Simulation summary

Y2Ir4GaGe3 (space group P-4m2), neutral Ga-on-Ir antisite (site 2 of 3), 30-atom cell; r²SCAN; mean outward relaxation of the nearest neighbours around the defect: 0.074 Å; displacement d_max of the most displaced host atom: 0.093 Å